Calculated properties

A surface Hf atom (bonded to 6 O, and to O of the adsorbate; 1.8 Å below the adsorbate-free surface's top heavy atom) beside intact adsorbed H2O2 on hydroxylated monoclinic HfO2(-111) surface (2.3 terminal OH/nm², 2.3 bridging OH/nm²) (surface coverage 0.76 nm⁻²) was studied in HSE06 ΔSCF on r²SCAN+rVV10 geometries (remark: its lab check passed, but had no case like this; its calibration, in a metal, may not carry over; less sure for a transition metal in a compound), where its Hf 4f7/2 binding energy (referenced to the vacuum level of the adsorbate-free surface, calibrated to one measured line) equals 21.44 eV.